When the (100) surface of SrCrMn2F8 (Cmmm) (10.5 Å film) is calculated with HISS (remark: not the ground state), the calculated energy gap is 3.49 eV.
We ran PBEsol on the (110) MgScRhZn surface (F4̄3m, no. 216) (9.0 Å film) and found that its calculated energy gap is 0.00 eV.
When Nb3Ru4Al (P4/mmm) is calculated with PBEsol, the electronic density of states near the Fermi level (within about 0.4 eV) is 0.757 states/eV per atom.
We ran rev-vdW-DF2 on InGaAl2S4Se2 (Cm) and found that its hole effective mass (harmonic mean over directions) is 0.779 mₑ and its enthalpy of mixing ΔH_mix from the Cmc21 end members InAlS₂Se and GaAlS₂Se is 4.992 meV/atom.
We ran optB88-vdW on neutral Sn on the Rh site (Sn_{Rh}) (site 3 of 3) in La₂Rh₄CuSn₃ (P4̄m2, no. 115) (30-atom cell, from the pure elements) (remark: doubtful: it includes the strain energy of another functional's geometry) and found that its defect formation enthalpy ΔHf is 1.32 eV.
When a substitutional Sb impurity at the Te site (Sb_{Te}) (next to 3 Hg and 1 Zn) in Hg₂Zn₂S₃Te (Pm, no. 6) (1 in 4) is calculated with HSE06, the calculated HOMO-LUMO gap is 0.000 eV.
We ran LDA on the (100) surface of In2PAs (Pmn21) (4.2 Å film) (remark: doubtful: it includes the strain energy of another functional's geometry) and found that its surface formation energy is 0.60 J/m^2.
When In₂AlN₃ (P3m1, no. 156) is calculated with r2SCAN, the a is 3.390 Å and the lattice parameter c is 16.69 Å.
When V₃CrPt₄ (I4/mmm, no. 139) is calculated with r2SCAN (remark: doubtful), the formation enthalpy is -0.58 eV atom⁻¹.
We ran r2SCAN on Pb₇S₃Se₄ (C2/m, no. 12) and found that its a is 7.456 Å, its lattice parameter b is 4.307 Å and its lattice parameter c is 24.74 Å.
We ran r2SCAN on Ba₂Zn₂PSbO (P1, no. 1) and found that its hole effective mass (harmonic mean over directions) is 0.279 mₑ.
We ran r2SCAN on the (101) surface of IrNi5Zn4 (P4/mmm) (5.2 Å film) (remark: doubtful: the cells may differ in a second way, such as a distortion that only some of them made, so their differences needn't come from the stated change) and found that its work function φ is 4.54 eV.
We ran vdW-DF2 on an ultrathin sheet of Hf₂ZrTaSe₈ (Pm, no. 6) (1 layer) (remark: doubtful: it includes the strain energy of another functional's geometry) and found that its formation enthalpy is -1.06 eV atom⁻¹.
When the (110) quaternary Heusler CrFeCoGe surface (4.0 Å film) is calculated with PBEsol (remark: doubtful), the net spin moment is 0.29 Bohr magnetons per atom.
When NaLi₂AsO₄ (Pmn2₁, no. 31) is calculated with DD-PBE0, the calculated maximum bandgap in the neighbourhood of the Fermi energy is 8.383 eV and the calculated HOMO-LUMO gap is 8.383 eV.
When a neutral Al-on-Pt antisite (next to 8 Pt and 4 Ta) in TaPt6Al (P4/mmm) (32-atom cell, from the pure elements) is calculated with AM05 (remark: doubtful: it includes the strain energy of another functional's geometry), the defect formation enthalpy ΔHf is 0.49 eV.